Calculated properties

BEEF-vdW gives a neutral Nb interstitial in NbW3S7Te in P3m1 (36-atom cell, from the pure elements) (remark: doubtful: it includes the strain energy of another functional's geometry) a formation energy of 3.12 eV.
r2SCAN gives Ni3Al2AgCu9 in #8 a volume of 12.0 Å³ per atom.
HISS predicts that SrPdF6(11-20) in #166 (thickness t = 14.5 Å) has a theoretical band gap of 5.20 eV.
r2SCAN gives HfMoN2(1 0 0) in #62 (thickness t = 8.1 Å) (remark: doubtful: the cell's symmetry or starting geometry may have kept it from a lower structure) a work function of 4.47 eV.
rVV10 predicts that a freestanding sheet of Mn2NiO8 in #147 (number of layers: 3) has a cleavage energy of 0.34 J/m².
HSE06 predicts that L21 MnPd2In(1 1 0) (thickness t = 4.5 Å) (remark: doubtful) has a density of states within about 0.2 eV of the Fermi level of 0.353 states/eV per atom.
r2SCAN predicts that a neutral La-on-Ba antisite in BaLa3Ag4 in P4/mmm (32-atom cell) has a mean outward shift of the defect site's first shell of neighbours of -0.088 Å and a largest shift of a host atom of 0.155 Å.
LC-ωPBE gives Au incorporated on the Si sublattice (Au_Si) in ilmenite-type MgSiO3 (on 1 of 8 sublattice sites) a theoretical gap between filled and empty levels of 7.755 eV, a net spin moment of the cell of 1 μB and a largest spin moment on one atom of 0.441 μB.
PBEsol gives vanadium incorporated on the W sublattice in B2 WMo in #221 (on 1 of 16 sublattice sites) a substitution energy of -0.50 eV.
r2SCAN predicts that Sr2Pt3AgSn4 in #115 has a lattice constant a of 4.684 Å and a lattice constant c of 10.74 Å.
r2SCAN predicts that Fe incorporated on the Ni sublattice (Fe_Ni) (site 1 of 2) in Co2Ni2Cu3 in #160 (doped with 25% iron) has a lattice constant a of 2.493 Å, a lattice constant c of 43.20 Å, a mean distance from the doped site to its 12 nearest neighbours of 2.512 Å and a change in volume per atom of 1.019 %.
TASK gives a neutral O vacancy (V_O) in Sr3Ta4O12 in #204 (periodic cell with 38 atoms) a density of states within about 0.4 eV of the Fermi level of 0.187 states/eV per atom.
HSE06 predicts that LaInOSe2(1 1 0) in #39 (thickness t = 5.3 Å) has a mean distance to the nearest neighbour of 2.391 Å, a distance between the film's outermost nuclei of 6.602 Å and a shortest distance between two atoms of 2.155 Å.
r2SCAN gives Hf2Ta3NbW2Si4 in #6 a volume of 16.2 Å³ per atom.
PBEsol gives Ir incorporated on the W sublattice (Ir_W) in scheelite-type BaWO4 (on 1 of 4 sublattice sites) a substitution energy of 8.27 eV.
r²SCAN+rVV10 predicts that Li incorporated on the As sublattice (Li_As) in CdAs2 in #98 (on 1 of 16 sublattice sites) has a theoretical widest gap near the Fermi level of 0.406 eV and a theoretical gap between filled and empty levels of 0.406 eV. In experiments on undoped CdAs2 (I4122), the band gap is 1.0 eV (298 K).